{"formula": "stack of C11b WSi2(110) (bottom), 7 atomic layers of N-terminated rocksalt TaN(111) (middle) and C11b WSi2(110) (top)", "case": "listed from the bottom up, matched at 3:7:3 surface cells, strained by up to 3.4%, each crystal's close-packed rows turned from the last one's by 19° then 19°", "xc": "r2SCAN", "remark": "this method missed its lab check; an idealized interface; a lower structure may exist; a layer is distorted or partly rebuilt; counted to the lower form of the bare face", "W_adh (lower WSi2/TaN interface) [J/m2]": 1.78, "W_adh of the upper WSi2 on TaN [J/m2]": 1.59}
{"formula": "SrTiO3/SrZrO3 superlattice (perovskite structure, (110) orientation)", "case": "3 and 1 cation planes in turn, stress-free, space group P21, pseudocubic axes a ≤ b", "xc": "PBEsol on r2SCAN+rVV10 geometries", "remark": "this method missed its lab check", "high-frequency dielectric constant along a": 5.68, "ε^∞_bb": 5.73, "clamped-ion dielectric constant in the c direction": 5.31}
{"formula": "GaN(10-10) with all Ga on-top sites singly occupied by NH2 and all N on-top sites by H", "case": "band of the N-H stretch of weakly hydrogen-bonded NH bonded to three Ga (one mode per cell) at the reacting site after the step N-H* + HfCl4 → N-HfCl3* + HCl, 1.0 nm² cell", "xc": "rev-vdW-DF2", "remark": "the product may have lower forms", "mean bond distance of the stretching bonds [Å]": 1.035}
{"formula": "SiHCl3* → SiHCl2* + Cl* on Co/Si-terminated CoSi(100) with 3.4 preadsorbed CO per nm²", "case": "1.17 nm² cell", "xc": "harmonic transition-state theory on optB88-vdW//rev-vdW-DF2", "remark": "the same calculation in rev-vdW-DF2 missed its lab check on clean surfaces' barriers; only an estimate, as no saddle converged", "log10 of the backward rate constant in site⁻¹ s⁻¹ at 300 °C and unit coverages": 7.8, "log10 of the reactive uptake coefficient at 300 °C, excluding site blocking by the layer": 0.0}
{"formula": "bixbyite In2O3", "sg": "Ia-3", "case": "N substituting for O (N_{O}), net spin 1 μB at charge 0 and 0 μB at charge -1", "xc": "HISS + one-dimensional multiphonon theory with HSE06 coupling", "remark": "depends on where the coupling is taken; such values missed their lab check badly, and real capture can be far faster", "direct multiphonon electron capture cross-section at room temperature, charge state 0 [cm²]": 1.2e-19}
{"formula": "gas-phase protolysis Ru(EtCp)(dmpd) + HCOOH → Ru(HCOO)(dmpd) + EtCpH", "case": "EtCpH: 1-ethylcyclopentadiene, dmpd: 2,4-dimethylpentadienyl", "xc": "ωB97M-V//ωB97X-D3(BJ)", "remark": "this method missed its lab check on transition metals' reaction enthalpies", "reaction enthalpy ΔHr (298 K) [kJ/mol]": 153.7, "reaction Gibbs free energy (T = 100 °C, p = 1 bar) [kJ/mol]": 141.6, "reaction Gibbs free energy (T = 200 °C, p = 1 bar) [kJ/mol]": 138.5, "reaction Gibbs free energy (T = 300 °C, p = 1 bar) [kJ/mol]": 135.3, "reaction Gibbs free energy (T = 400 °C, p = 1 bar) [kJ/mol]": 132.3}
{"formula": "In-Ga-O in the amorphous phase (In:Ga at. ratio 3:1)", "case": "O atom (bonded to 4 In; 3.20 Å from the defect) at an O vacancy holding two H (charge +2; as one H on metal and a hydroxyl; the missing O was bonded to 4 In; nearest metals In at 2.2 Å, In at 2.2 Å, In at 2.2 Å, In at 2.7 Å and In at 3.8 Å)", "xc": "r2SCAN", "remark": "such values missed their lab check; a learned potential made the glass", "¹⁷O quadrupolar coupling constant C_Q [MHz]": -2.47, "asymmetry parameter of the nuclear quadrupole interaction": 0.85}
{"formula": "gaseous RuF5", "case": "name: ruthenium pentafluoride", "xc": "binary-encounter-Bethe (BEB) theory on Hartree-Fock orbitals with an ωB97M-V threshold", "remark": "not checked against measurements; its ionization threshold is unsure", "electron-impact total ionization cross section (TICS) at 15 eV [Å²]": 0.0315, "electron-impact total ionization cross section (TICS) at 20 eV [Å²]": 0.391}
{"formula": "unsupported 6-cation-layer (100) slab cleaved from ferroelectric o-ZrO2 (Pca21)", "case": "polar axis c, with 2 H2O taken up on each face per 26 Å² cell", "xc": "PBEsol on r2SCAN+rVV10 geometries", "remark": "the same calculation in r2SCAN+rVV10 missed its lab check; the bare film is only metastable", "energy of adsorption on the initially bare film, per H2O (negative when energetically favoured) [eV]": -1.324}
{"formula": "F-43m phase of AlAs with Be-for-Al substitution at 6.25% of the Al positions (doping level 1.4×10²¹ cm⁻³)", "case": "periodic array of neutral dopants, at the undoped r2SCAN lattice, no spin-orbit coupling", "xc": "r2SCAN", "remark": "not checked against measurements", "Fermi level position below the VBM in a rigid-band model of the undoped host with the same number of holes [eV]": 0.228, "Fermi-level density of states N(EF) for the same number of holes in rigid host bands [per eV per cm³]": 9e+21}
{"formula": "HfF3–OHf(OH)3 + H2O (aqueous Hf–O cleavage, HfO2 cluster model)", "case": "3 further explicit waters, in pure water, hydrolysis", "xc": "r2SCAN-D4/SMD//B3LYP-D4", "remark": "this method missed its lab check; the metal has fewer neighbors than in many solids, so may react far more easily than its film; the metal may hold too few waters; ωB97M-V's barriers on metals are below measured ones; forms with a further bridge, which can be much lower, were left out", "Gibbs energy of activation at 25 °C taken as the largest increase from the reactants or any preceding minimum [kJ/mol]": 59.1, "log10 of the pseudo-first-order Eyring rate constant per bond in s⁻¹ at 25 °C in pure water": 2.4}
{"formula": "hydroxylated monoclinic HfO2(-111) with 2.3 terminal and 2.3 bridging OH/nm²", "case": "reaction O-H* + Mn(iPr-amd)2 → O-Mn(iPr-amd)* + HiPr-amd (first ligand exchange; iPr-amd = N,N'-diisopropylacetamidinato), 1.31 nm² cell", "xc": "ωB97M-V//r2SCAN+rVV10", "remark": "r2SCAN+rVV10 missed its lab check on barriers; a barrierless path may exist", "overall activation energy, largest rise from any state to a later one, with desorption included [eV]": 1.25}
{"formula": "Al(CH3COCHCOCH3)Cl2 on the Al-terminated (10-11) facet of Ni2Al3", "case": "acac: acetylacetonate", "xc": "rev-vdW-DF2", "remark": "this method missed its lab check on binding energies", "harmonic-oscillator adsorption free energy at 10 Pa, 200 °C [eV]": -1.34, "harmonic-oscillator adsorption free energy at 10 Pa, 300 °C [eV]": -1.03, "harmonic-oscillator adsorption free energy at 10 Pa, 400 °C [eV]": -0.71}
{"formula": "beta-Si3N4", "case": "Fe interstitial (Fe_{i}), in its lowest form at each charge", "xc": "DD-r2SCAN", "remark": "the supercell may bias an open shell's anisotropy; not checked against measurements", "sensitivity of the defect formation energy to biaxial tensile strain in the (001) plane, charge state +2, electron chemical potential at the VBM [meV/%]": -96, "strain sensitivity of the defect formation energy under [100] uniaxial tensile stress, signed minimum over orientations (q = +2, Fermi level at VBM) [meV/%]": -34, "maximum strain derivative of the defect formation energy over orientations, uniaxial tension along [100], charge state +2, Fermi level at the VBM [meV/%]": -18}
{"formula": "ordered Mg0.25Zn0.75Se", "sg": "P-43m", "case": "Sc substituting for Zn (Sc_{Zn}), an ordered alloy", "xc": "DD-RSH-CAM", "remark": "this method missed its lab check on levels", "full width at half maximum of the emission band at room temperature for hole capture at charge 0 [eV]": 0.33}
{"formula": "beta-Ga2O3", "sg": "C2/m", "case": "Li–Ti defect pair (Li_{Ga}–Ti_{Ga}), charge +2, spin 3/2, on the Ga site with 4 O at a mean 1.84 Å and the Ga site with 6 O at a mean 2.00 Å, about Cs symmetry, nucleus: O with 1 Li at 1.89 Å and 2 Ga at 1.89 to 2.01 Å, 2.99 Å from the atom with the most spin, mean of 2 alike", "xc": "DD-PBE0 on HSE06 geometries", "remark": "the ground state is unsure", "¹⁷O A_iso [MHz]": -20.8, "axial component of the ¹⁷O hyperfine tensor, (A∥ − A_iso)/2 [MHz]": -42.1, "eQV_zz/h at the ¹⁷O nucleus [MHz]": -12.4, "spin density integrated over the atom's Voronoi cell [electrons]": 0.825}